Calculated properties

1. CaNi2Ga (space group P6_3/mmc): r2SCAN+rVV10 formation energy -0.36 eV atom⁻¹
2. ZnMn2O3 (space group Imm2): r²SCAN formation energy -1.80 eV atom⁻¹